Calculated properties

formula & symmetry & system & experiment & functional & result \\
\hline
La3SbO3 & C2/c & - & - & r2SCAN meta-GGA & density ρ 5.70 g/cc; signed distance to the hull of all other phases (positive above) -27 meV atom⁻¹; cohesive energy 6.37 eV/atom \\
LiNi2O4 & Fd-3m & - & - & r2SCAN meta-GGA & density ρ 4.87 g/cc; signed distance to the hull of all other phases (positive above) 20 meV atom⁻¹; cohesive energy 4.50 eV/atom; density of states at the Fermi energy 0.47 per eV per atom \\
Zn2SiS2 & Imm2 & - & - & r2SCAN meta-GGA & density ρ 3.74 g/cc; signed distance to the hull of all other phases (positive above) 124 meV atom⁻¹; cohesive energy 3.37 eV/atom \\
NaInSb4 & F222 & - & - & r²SCAN+rVV10 & density ρ 5.07 g/cc; signed distance to the hull of all other phases (positive above) 38 meV atom⁻¹; cohesive energy 2.67 eV/atom \\
MoON & I4_1md & - & - & r2SCAN meta-GGA & density ρ 5.53 g/cc; signed distance to the hull of all other phases (positive above) 206 meV atom⁻¹; cohesive energy 5.49 eV/atom; density of states at the Fermi energy 0.36 per eV per atom \\
Ir2Ga3 & P-4c2 & - & - & r2SCAN meta-GGA & density ρ 12.70 g/cc; signed distance to the hull of all other phases (positive above) 85 meV atom⁻¹; cohesive energy 4.97 eV/atom; density of states at the Fermi energy 0.46 per eV per atom \\
BiScO3 & R3c & - & - & r²SCAN+rVV10 & density ρ 7.40 g/cc; signed distance to the hull of all other phases (positive above) 21 meV atom⁻¹; cohesive energy 5.67 eV/atom \\
YSc2Rh4Al & P4/mmm & - & - & r2SCAN meta-GGA & density ρ 7.78 g/cc; signed distance to the hull of all other phases (positive above) 76 meV atom⁻¹; cohesive energy 5.68 eV/atom; density of states at the Fermi energy 0.30 per eV per atom \\
MnCo4In11 & P2/m & - & - & r2SCAN meta-GGA & density ρ 8.02 g/cc; signed distance to the hull of all other phases (positive above) 25 meV atom⁻¹; cohesive energy 3.04 eV/atom; density of states at the Fermi energy 0.32 per eV per atom \\
Tl2ZnSiTe4 & I-42m & - & - & r2SCAN meta-GGA & density ρ 6.70 g/cc; signed distance to the hull of all other phases (positive above) 0 meV atom⁻¹; cohesive energy 2.78 eV/atom \\
CoVO4 & P4_3 & - & - & r²SCAN+U & density ρ 5.16 g/cc; signed distance to the hull of all other phases (positive above) 70 meV atom⁻¹ \\
CaBeSi2 & Cmcm & spin-restricted & - & r²SCAN+rVV10 & density ρ 2.60 g/cc; cohesive energy 4.23 eV/atom; density of states at the Fermi energy 0.196 per eV per atom \\
HfNbC2 & R-3m & - & - & r2SCAN meta-GGA & density ρ 10.38 g/cc; signed distance to the hull of all other phases (positive above) -5 meV atom⁻¹; cohesive energy 7.90 eV/atom; density of states at the Fermi energy 0.31 per eV per atom \\
InGa2Se4 & P-3m1 & - & - & r²SCAN+rVV10 & density ρ 5.33 g/cc; signed distance to the hull of all other phases (positive above) 30 meV atom⁻¹; cohesive energy 3.43 eV/atom \\
CsCuPTe2Se & P2_1/c & - & - & r2SCAN meta-GGA & density ρ 4.63 g/cc; signed distance to the hull of all other phases (positive above) 29 meV atom⁻¹; cohesive energy 3.00 eV/atom \\
Pd2S & P4/mmm & - & - & r2SCAN meta-GGA & density ρ 8.34 g/cc; cohesive energy 3.82 eV/atom; density of states at the Fermi energy 0.603 per eV per atom \\
BaPbV2O7 & P2_1 & - & - & r²SCAN+rVV10 & density ρ 5.49 g/cc; signed distance to the hull of all other phases (positive above) 8 meV atom⁻¹; cohesive energy 5.85 eV/atom \\
KCuO2 & Cmcm & - & - & r²SCAN+U & density ρ 3.24 g/cc; signed distance to the hull of all other phases (positive above) -39 meV atom⁻¹ \\
TaSi2P4 & R3m & - & - & r²SCAN+D4 & density ρ 4.45 g/cc; density of states at the Fermi energy 0.304 per eV per atom \\
Mg3Sb2 & Ia-3 & - & Mg3Sb2 (P-3m1): density 3.99 g/cm³ & r2SCAN meta-GGA & density ρ 3.56 g/cc; signed distance to the hull of all other phases (positive above) -120 meV atom⁻¹; cohesive energy 2.56 eV/atom \\
Sc2Be4C5 & C2/m & - & - & r2SCAN meta-GGA & density ρ 3.05 g/cc; signed distance to the hull of all other phases (positive above) 102 meV atom⁻¹; cohesive energy 5.88 eV/atom; density of states at the Fermi energy 0.02 per eV per atom \\
full-Heusler Mn2TiSi & - & - & - & r2SCAN meta-GGA & density ρ 6.49 g/cc; signed distance to the hull of all other phases (positive above) 90 meV atom⁻¹; cohesive energy 4.36 eV/atom; density of states at the Fermi energy 0.64 per eV per atom \\
Ba2C6N & P-3m1 & - & - & r2SCAN meta-GGA & density ρ 4.44 g/cc; signed distance to the hull of all other phases (positive above) 35 meV atom⁻¹; cohesive energy 6.34 eV/atom; density of states at the Fermi energy 0.17 per eV per atom \\
Ti2TaNbO8 & P1 & - & - & r²SCAN+U & density ρ 6.10 g/cc; signed distance to the hull of all other phases (positive above) 1 meV atom⁻¹ \\